## V_O–S complex near the a-HfO2/a-In2O3 interface, 0.6 angstroms inside the In2O3 (amorphous) from interface 1
hybrid DFT (HSE06) results
remark: one site in one model; the glass itself may hold the carrier; the passivant doesn't stay bonded at the defect; includes a wider rearrangement of the stack; this method missed its lab check
transition level above valence band of amorphous In2O3 (+4/+2): 1.75 eV